Calculated properties

PBEsol on r2SCAN+rVV10 geometries run on shorted FeCAP made of (001)-oriented Pca21 Hf0.5Zr0.5O2 and W(110) electrodes, 8 cation planes thick, ordered alloy, bcc W strained to fit the film, abrupt single-domain model, polarization counted from cubic fluorite, with 1/6 O removed for each outermost cation at its top interface, at the bottom electrode (remark: the same calculation in r2SCAN+rVV10 missed its lab check; includes any change in the interface's bonding) finished: Φn(P away from electrode) − Φn(P toward electrode) = -0.26 eV
PBEsol on r2SCAN+rVV10 geometries run on WZ GaN(0001) between N-terminated WN(0001) plates with no voltage across them, 8 cation planes thick, NiAs-type WN strained to fit the film, abrupt single-domain model (remark: the same calculation in r2SCAN+rVV10 missed its lab check; an electrode reconstructed; includes any change in the interface's bonding) finished: Φn(P away from electrode) − Φn(P toward electrode) = -0.06 eV
TASK on r2SCAN+rVV10 geometries run on a shorted capacitor of wurtzite Al0.67Sc0.33N (0001) on Pt(111) and under Ti-ended TiN(111), 8 cation planes thick, ordered alloy with zigzag chains of the rarer cation, fcc Pt and rock-salt TiN strained to fit the film, abrupt single-domain model, at the top electrode (remark: the same calculation in r2SCAN+rVV10 missed its lab check; the top electrode is strained by up to 5.6%; includes any change in the interface's bonding) finished: Φn(P away from electrode) − Φn(P toward electrode) = -1.16 eV
TASK on r2SCAN+rVV10 geometries run on orthorhombic (Pca2_1) HfO2(111) ferroelectric capacitor with W-terminated WN(0001) electrodes at zero bias, 6 cation planes thick, NiAs-type WN strained to fit the film, abrupt single-domain model, polarization counted from cubic fluorite (remark: the same calculation in r2SCAN+rVV10 missed its lab check; the electrode is strained by up to 5.0%; includes any change in the interface's bonding) finished: Φn(P away from electrode) − Φn(P toward electrode) = -0.77 eV
RPBE on r2SCAN+rVV10 geometries run on short-circuited LaNiO3(001)/HfO2(001)/LaNiO3(001) capacitor with a polar Pca2_1 film and LaO-terminated electrodes, 8 cation planes thick, cubic perovskite LaNiO3 strained to fit the film, abrupt single-domain model, polarization counted from cubic fluorite (remark: the same calculation in r2SCAN+rVV10 missed its lab check; the electrode is strained by up to 6.6%; an electrode reconstructed; includes any change in the interface's bonding) finished: Φn(P away from electrode) − Φn(P toward electrode) = 0.28 eV
RPBE on r2SCAN+rVV10 geometries run on wurtzite Al0.67Sc0.33N(0001) film sandwiched between two Pt(111) electrodes under short-circuit boundary conditions, 8 cation planes thick, ordered alloy with zigzag chains of the rarer cation, at +2% biaxial strain, fcc Pt strained to fit the film, abrupt single-domain model (remark: the same calculation in r2SCAN+rVV10 missed its lab check; includes any change in the interface's bonding) finished: Φn(P away from electrode) − Φn(P toward electrode) = -0.10 eV
r2SCAN+rVV10 run on shorted Hf0.5Zr0.5O2-based FeCAP (Pca21 phase, (111) orientation) with Cr(111) electrodes, 6 cation planes thick, ordered alloy, bcc Cr strained to fit the film, abrupt single-domain model, polarization counted from cubic fluorite (remark: this method missed its lab check; the electrode is strained by up to 6.0%; sensitive to spin; includes any change in the interface's bonding) finished: Φn(P away from electrode) − Φn(P toward electrode) = -0.42 eV, switching-induced shift of the electron injection barrier, extrapolated to a thick film (P away from minus toward the electrode) = -0.34 eV, effective electrode screening length (λ_eff) = -0.047 Å
LDA on r2SCAN+rVV10 geometries run on shorted FeCAP made of (111)-oriented Pca21 Hf0.5Zr0.5O2 and Ru(0001) electrodes, 6 cation planes thick, ordered alloy, hcp Ru strained to fit the film, abrupt single-domain model, polarization counted from cubic fluorite, with La in place of all the outermost cations and 1/2 O removed for each outermost cation at its top interface, at the top electrode (remark: the same calculation in r2SCAN+rVV10 missed its lab check; includes any change in the interface's bonding) finished: Φn(P away from electrode) − Φn(P toward electrode) = 0.25 eV
spin-polarized r2SCAN+rVV10 on geometries relaxed without spin run on a shorted capacitor of tetragonal (P4mm) BaTiO3 (001) between SrO-ended SrMoO3(001) electrodes, 17 cation planes thick, ending in TiO2, cubic perovskite SrMoO3 strained to fit the film, abrupt single-domain model (remark: the same calculation in r2SCAN+rVV10 missed its lab check; carriers spilled into the film in r2SCAN+rVV10, so barriers and fields reflect a pinned band edge, not the interface; includes any change in the interface's bonding) finished: Φn(P away from electrode) − Φn(P toward electrode) = 0.42 eV
LDA on r2SCAN+rVV10 geometries run on wurtzite Zn0.67Mg0.33O(0001) film sandwiched between Ta-terminated TaN(111) electrodes under short-circuit conditions, 8 cation planes thick, ordered alloy with zigzag chains of the rarer cation, rock-salt TaN strained to fit the film, single domain (remark: the same calculation in r2SCAN+rVV10 missed its lab check; an interface reacted; carriers spilled into the film in r2SCAN+rVV10, so barriers and fields reflect a pinned band edge, not the interface; includes any change in the interface's bonding) finished: Φn(P away from electrode) − Φn(P toward electrode) = 0.39 eV
r2SCAN+rVV10 run on a shorted capacitor of polar (Pca21) Hf0.5Zr0.5O2 (111) between N-ended VN(111) electrodes, 6 cation planes thick, ordered alloy, rock-salt VN strained to fit the film, abrupt single-domain model, polarization counted from cubic fluorite (remark: this method missed its lab check; the electrode is strained by up to 6.9%; an electrode reconstructed; includes any change in the interface's bonding) finished: Φn(P away from electrode) − Φn(P toward electrode) = 0.15 eV, switching-induced shift of the electron injection barrier, extrapolated to a thick film (P away from minus toward the electrode) = 0.17 eV, effective electrode screening length (λ_eff) = 0.023 Å
PBEsol with a finer k-mesh on r2SCAN+rVV10 geometries run on a shorted capacitor of tetragonal (P4mm) BaTiO3 (001) between SrO-ended SrRuO3(001) electrodes, 17 cation planes thick, ending in TiO2, at -3% biaxial strain, cubic perovskite SrRuO3 strained to fit the film, abrupt single-domain model (remark: the same calculation in r2SCAN+rVV10 missed its lab check; sensitive to spin; carriers spilled into the film in r2SCAN+rVV10, so barriers and fields reflect a pinned band edge, not the interface; includes any change in the interface's bonding) finished: Φn(P away from electrode) − Φn(P toward electrode) = 1.23 eV
PBEsol with a finer k-mesh on r2SCAN+rVV10 geometries run on wurtzite Al0.67Sc0.33N(0001) film sandwiched between two Mo(110) electrodes under short-circuit boundary conditions, 8 cation planes thick, ordered alloy with zigzag chains of the rarer cation, bcc Mo strained to fit the film, abrupt single-domain model, with 1 N added for each outermost cation at its top interface, at the top electrode (remark: the same calculation in r2SCAN+rVV10 missed its lab check; an electrode reconstructed; includes any change in the interface's bonding) finished: Φn(P away from electrode) − Φn(P toward electrode) = 0.04 eV
RPBE on r2SCAN+rVV10 geometries run on shorted FeCAP made of (001)-oriented Pca21 ZrO2 and W(110) electrodes, 6 cation planes thick, bcc W strained to fit the film, abrupt single-domain model, polarization counted from cubic fluorite (remark: the same calculation in r2SCAN+rVV10 missed its lab check; the film is so thin that its interfaces distort its middle; includes any change in the interface's bonding) finished: Φn(P away from electrode) − Φn(P toward electrode) = -0.15 eV
LDA on r2SCAN+rVV10 geometries run on orthorhombic (Pca2_1) Hf0.5Zr0.5O2(001) ferroelectric capacitor with Ti-terminated TiC(111) electrodes at zero bias, 8 cation planes thick, ordered alloy, rock-salt TiC strained to fit the film, abrupt single-domain model, polarization counted from cubic fluorite (remark: the same calculation in r2SCAN+rVV10 missed its lab check; includes any change in the interface's bonding) finished: Φn(P away from electrode) − Φn(P toward electrode) = 0.18 eV
r2SCAN+rVV10 run on WZ AlN(0001) between W-terminated WN(0001) plates with no voltage across them, 8 cation planes thick, NiAs-type WN strained to fit the film, abrupt single-domain model (remark: this method missed its lab check; includes any change in the interface's bonding) finished: Φn(P away from electrode) − Φn(P toward electrode) = -0.74 eV, switching-induced shift of the electron injection barrier, extrapolated to a thick film (P away from minus toward the electrode) = -0.72 eV, effective electrode screening length (λ_eff) = -0.024 Å
spin-polarized r2SCAN+rVV10 on geometries relaxed without spin run on wurtzite AlN(0001) film sandwiched between V-terminated VN(111) electrodes under short-circuit conditions, 8 cation planes thick, rock-salt VN strained to fit the film, abrupt single-domain model (remark: the same calculation in r2SCAN+rVV10 missed its lab check; the electrode is strained by up to 5.6%; an electrode reconstructed; includes any change in the interface's bonding) finished: Φn(P away from electrode) − Φn(P toward electrode) = -1.48 eV
TASK on r2SCAN+rVV10 geometries run on orthorhombic (Pca2_1) Hf0.5Zr0.5O2(001) ferroelectric capacitor with Ti-terminated TiN(111) electrodes at zero bias, 8 cation planes thick, ordered alloy, rock-salt TiN strained to fit the film, abrupt single-domain model, polarization counted from cubic fluorite, with 1/2 N added for each outermost cation at its top interface, at the bottom electrode (remark: the same calculation in r2SCAN+rVV10 missed its lab check; a band edge is near the Fermi level in r2SCAN+rVV10, so carriers may spill into the film; includes any change in the interface's bonding) finished: Φn(P away from electrode) − Φn(P toward electrode) = 0.41 eV
LDA on r2SCAN+rVV10 geometries run on wurtzite Al0.67Sc0.33N(0001) film sandwiched between Ti-terminated TiC(111) electrodes under short-circuit conditions, 8 cation planes thick, ordered alloy with zigzag chains of the rarer cation, rock-salt TiC strained to fit the film, abrupt single-domain model (remark: the same calculation in r2SCAN+rVV10 missed its lab check; the electrode is strained by up to 7.1%; a band edge is near the Fermi level in r2SCAN+rVV10, so carriers may spill into the film; includes any change in the interface's bonding) finished: Φn(P away from electrode) − Φn(P toward electrode) = 0.36 eV
PBEsol with a finer k-mesh on r2SCAN+rVV10 geometries run on T-phase (P4mm) PbTiO3 (001) layer between two grounded Pt (001) contacts, 17 cation planes thick, ending in PbO, fcc Pt strained to fit the film, abrupt single-domain model, with La in place of all the outermost cations at its top interface, at the bottom electrode (remark: the same calculation in r2SCAN+rVV10 missed its lab check; carriers spilled into the film in r2SCAN+rVV10, so barriers and fields reflect a pinned band edge, not the interface; a band edge is near the Fermi level in r2SCAN+rVV10, so carriers may spill into the film; includes any change in the interface's bonding) finished: Φn(P away from electrode) − Φn(P toward electrode) = 0.18 eV
PBEsol on r2SCAN+rVV10 geometries run on wurtzite AlN(0001) thin film sandwiched between RhAl(110) electrodes under short-circuit conditions, 8 cation planes thick, CsCl-type RhAl strained to fit the film, abrupt single-domain model (remark: the same calculation in r2SCAN+rVV10 missed its lab check; the electrode is strained by up to 6.4%; sensitive to the k-mesh; includes any change in the interface's bonding) finished: Φn(P away from electrode) − Φn(P toward electrode) = 0.17 eV
RPBE on r2SCAN+rVV10 geometries run on zero-bias (short-circuit) wurtzite AlN(0001) capacitor with two SrO-terminated SrRuO3(001) contacts, 8 cation planes thick, cubic perovskite SrRuO3 strained to fit the film, abrupt single-domain model (remark: the same calculation in r2SCAN+rVV10 missed its lab check; an electrode reconstructed; carriers spilled into the film in r2SCAN+rVV10, so barriers and fields reflect a pinned band edge, not the interface; includes any change in the interface's bonding) finished: Φn(P away from electrode) − Φn(P toward electrode) = 4.59 eV
r2SCAN+rVV10 run on shorted FeCAP made of (001)-oriented Pca21 Hf0.5Zr0.5O2 and Al(110) electrodes, 8 cation planes thick, ordered alloy, fcc Al strained to fit the film, abrupt single-domain model, polarization counted from cubic fluorite (remark: this method missed its lab check; the electrode is strained by up to 6.9%; an electrode reconstructed; includes any change in the interface's bonding) finished: Φn(P away from electrode) − Φn(P toward electrode) = -0.30 eV, switching-induced shift of the electron injection barrier, extrapolated to a thick film (P away from minus toward the electrode) = -0.28 eV, effective electrode screening length (λ_eff) = -0.023 Å
PBEsol with a finer k-mesh on r2SCAN+rVV10 geometries run on a shorted capacitor of polar (Pca21) Hf0.5Zr0.5O2 (001) between TaN(001) electrodes, 8 cation planes thick, ordered alloy, rock-salt TaN strained to fit the film, abrupt single-domain model, polarization counted from cubic fluorite (remark: the same calculation in r2SCAN+rVV10 missed its lab check; the electrode is strained by up to 6.9%; includes any change in the interface's bonding) finished: Φn(P away from electrode) − Φn(P toward electrode) = 0.26 eV